Calculated properties

DFT-r2SCAN predicts that monoclinic zirconium nitride (Zr8N7) in C2/m, #12 has a magnetic moment per atom of 0.00 Bohr magnetons per atom. DFT-r2SCAN predicts that rock-salt YbO has a magnetic moment per atom of 0.00 Bohr magnetons per atom. r2SCAN+DMFT at 600 K with no U on the anions, paramagnetic, at long wavelengths gives orthorhombic titanium vanadium oxide (Ti2VO6) in Pmn2_1, #31 (double counting: following, bands: r2scan, kelvin: 600, wavelength: 633) a static electronic refractive index (DFT+DMFT) of 2.78. DFT-r2SCAN predicts that Lu5Zr3Co16 in P-43m has a bulk modulus B0 of 133 GPa. DFT-r2SCAN gives orthorhombic platinum tin sulfide (PtSnS) in Pca2_1, #29 a magnetic moment per atom of 0.00 Bohr magnetons per atom. DFT-r2SCAN gives tetragonal intermetallic VRu in P4/nmm, #129 an E_form of -0.25 eV atom⁻¹. r2SCAN with spin-orbit coupling predicts that NbGe2 in P6222 has a Fermi-surface-averaged spin splitting in r²SCAN of 33 meV. DFT-r2SCAN gives rhombohedral hafnium oxide (Hf3O) in R-3c, #167 a bulk modulus B0 of 158 GPa. r2SCAN+U predicts that TaVO4 in Cmmm has a theoretical density of 7.36 g cm⁻³. Boltzmann equation in PET-MAD, on a structure that the potential relaxed and DFT didn't predicts that orthorhombic SnCdCuRb4Sb in Pmma, #51 (temperature: 300) has an average phonon linewidth-to-frequency ratio at 300 K from the Boltzmann transport equation with a machine-learned interatomic potential of 5.98 %. r2SCANh, of the electrons alone, at long wavelengths predicts that monoclinic tin tungsten oxide (Sn3W2O9) in C2, #5 has a n_max − n_min of 0.169 and a refr. index of 2.314. r2SCAN+rVV10 gives a (0001)-oriented surface of rhombohedral Bi2GeTe4 in R-3m, #166 a surface energy of 0.15 J/m².